Formula	Case	Functional	Length of the newly formed Al–Cl bond in the product [Å]	Length of the newly formed N–H bond in the product [Å]
AlN(101̄0) with each surface Al terminated by one F and each surface N by one H	etch step *Al + *NH + HCl(g) + H2O(g) → *Al-Cl + *NH-H + H2O(g) (HCl splitting its H-Cl bond over Al and NH, with H2O as the proton's relay), 0.93 nm² cell	r2SCAN+rVV10	2.21	1.03